DFT results

Mo(PF3)4* → Mo(PF3)3* + PF3* on the Mo/Si-terminated tetragonal MoSi2(110) surface
functional: optB88-vdW//rev-vdW-DF2
remark: this method puts whole depositions too far uphill; a ligand is bound by another atom than usual
reaction energy (each species adsorbed separately): -1.18 eV

pristine Ru(0001), band of the Mo-Cl stretch of Cl bonded to Mo and Ru (one mode per cell) at the reacting site before the step MoCl3* → MoCl2* + Cl* (earlier: MoCl5 dissociates at its bond to Cl, then the fragment gives Cl to the face), 1.0 nm² per periodic cell
functional: r2SCAN+rVV10
remark: other bonds also changed, which the equation doesn't show
mean length of the stretching bonds: 2.348 Å
Cartesian force constant between the bond's two atoms (along the bond): 8.3 eV/Å²

clean mixed-dimer InP(001)-2×4, reaction H2Se(g) → SeH* + H* (dissociative adsorption; SeH goes to the In atom and H to the P atom) at the two atoms of one dimer (bare In and bare P), A_cell = 2.77 nm²
functional: transition-state theory on r2SCAN+rVV10
remark: this method missed its lab check on barriers
log10 of the rate of crossing the barrier in s⁻¹ (from the gas at 1 Torr, per free site, 550 °C): 4.5
log10 of the rate of crossing the barrier in s⁻¹ (from the gas at 1 Torr, per free site, 700 °C): 4.2
log10 of the rate constant of crossing the barrier in s⁻¹ (from the adsorbed state, 400 °C): 11.0
log10 of the rate constant of crossing the barrier in s⁻¹ (from the adsorbed state, 550 °C): 11.1
log10 of the rate constant of crossing the barrier in s⁻¹ (from the adsorbed state, 700 °C): 11.2

amorphous InGaZnO4 capped with amorphous Al2O3, O atom (bonded to 2 Al at 1.76 to 1.82 Å and 1 Ga at 1.96 Å; 0.9 Å into the amorphous Al2O3 from the interface) in a stack
functional: PBEsol ΔSCF on HSE06 geometries
remark: atoms' shifts narrowly missed their lab check; one small model of the interface
core-level O 1s binding-energy shift (relative to the mean line inside the amorphous Al2O3): -0.57 eV
initial-state part of the O 1s shift (relative to the mean line inside the amorphous Al2O3): -0.24 eV
final-state (screening) part of the O 1s shift (relative to the mean line inside the amorphous Al2O3): -0.33 eV

ZrAl3 (#139), freestanding (001) thin film (t = 2.8 nm), D0₂₃, 19 layers, double-sided Al termination with the cleavage plane 2.14 Å above the next Al/Zr layer, 300 K, conduction along [110]
functional: RPBE on rescaled r2SCAN geometries
remark: not checked against measurements
ballistic conductance per width: 16.5 G₀/nm
ballistic conductance per cross-sectional area: 0.452 ×10¹⁵ S/m²
ratio to the bulk's ballistic conductance per area: 1.07
ratio to the bulk's conductivity (at the same constant relaxation time): 0.972

interstitial O in amorphous InGaZnO4 of low density (5.24 g/cm³), mean over sites
functional: HISS
remark: a learned potential made the glass; not checked against measurements; it may sooner change its charge at most sites; a lower hop is often missed
lowest single-hop barrier (charge 0, the O-O bond passes to another pair of O): 1.79 eV

a-In–Ga–Zn–O with cation ratio In:Ga:Zn = 1:3:6, O vacancy (charge +2)
functional: r²SCAN
remark: not checked against measurements; a learned potential made the glass; with the core hole its sign may differ; some sites aren't minima in HSE06; most sites include a lasting rearrangement of the glass
scatter (1σ) of the initial-state O 1s binding-energy shift (among 37 sites, each averaged over the O within 4 Å of the defect, relative to the same atoms without it): 0.15 eV

rutile GeO2 (P42/mnm), Tc on Ge's site, charge +2, spin 1/2, about D2h symmetry, nucleus: O with 3 Ge at 1.87 to 1.92 Å, 4.4 Å from the atom with the most spin, mean of 8 alike
functional: HSE06
isotropic ¹⁷O hyperfine coupling a: -0.51 MHz
axial ¹⁷O hyperfine coupling b (A∥ = a + 2b): -0.45 MHz
quadrupole coupling eQVzz/h of ¹⁷O: 7.92 MHz
field-gradient asymmetry η: 0.06
net spin on the atom (in its Voronoi cell): 0.002 electrons
net p spin on the atom (in its PAW sphere): 0.001 electrons

cubic Y2O3, Zr_Y–Si_Y complex, Y site (6 × O, 2.25–2.33 Å), q = 0
functional: r²SCAN
remark: such values missed their lab check, which had only other elements
initial-state Y 3d binding-energy shift from the perfect crystal (one atom 3.1 Å from the defect's centre): 0.31 eV
initial-state Y 3d binding-energy shift from the perfect crystal (one atom 4.0 Å from the defect's centre): 0.28 eV
initial-state Y 3d binding-energy shift from the perfect crystal (one atom 4.4 Å from the defect's centre): 0.00 eV
initial-state Y 3d binding-energy shift from the perfect crystal (one atom 4.5 Å from the defect's centre): 0.23 eV
initial-state Y 3d binding-energy shift from the perfect crystal (one atom 4.8 Å from the defect's centre): 0.08 eV

amorphous In-Ga oxide (In:Ga = 1:1), hydroxyl's O at interstitial H (charge +1)
functional: r2SCAN with a full core hole
remark: such values missed their lab check; a learned potential made the glass; some sites include a lasting rearrangement of the glass
centroid of the O K-edge absorption (over 528 to 548 eV, with 1 eV broadening, calibrated to ZnO's measured peak, mean over the 5 sites where it's bonded to 2 In): 539.26 eV
centroid of the O K-edge absorption (over 528 to 548 eV, with 1 eV broadening, calibrated to ZnO's measured peak, mean over the 9 sites where it's bonded to 2 In and 1 Ga): 539.60 eV
centroid of the O K-edge absorption (over 528 to 548 eV, with 1 eV broadening, calibrated to ZnO's measured peak, mean over the 5 sites where it's bonded to 3 In): 539.18 eV
centroid of the O K-edge absorption (over 528 to 548 eV, with 1 eV broadening, calibrated to ZnO's measured peak, mean over the 9 sites where it's bonded to 1 In and 1 Ga): 539.69 eV
shift of the onset of the O K-edge absorption (relative to the same atom without the defect, mean over 32 sites): 1.85 eV
shift of the onset of the O K-edge absorption (relative to the same atom without the defect, lowest of 32 sites): 0.77 eV

Rh (#225), cleavage along a (111) plane doped with Sc at Rh sites, 4.0 Sc atoms/nm² (1 per 4 primitive surface cells), charge-neutral supercell, cleaved between atomic layers 2.19 Å apart
functional: r2SCAN+rVV10 on r2SCAN geometries
remark: the same calculation in r2SCAN missed its lab check; r2SCAN probably overstates the clean faces' magnetism
change in the relaxed work of separation per Sc atom (its segregation energy from the crystal to the new surface, negative if it embrittles): -0.32 eV
relative change in the relaxed work of separation (from the pure crystal's): -3.9 %

Al3Ni2 (#164)
functional: r²SCAN
remark: not checked against measurements
bulk ballistic conductance per area at 300 K (along [0001]): 0.427 ×10¹⁵ S/m²